## Hf2Zr2N3 (C2/m), dilute Si solute
r²SCAN results
heat of solution of Si: 1.18 eV
heat of solution of Si at saturation: 3.35 eV
change of volume by one atom of Si: 14.2 Å³

## NiNb (Pmma)
r2SCAN+rVV10 results
volume: 14.0 Å³/atom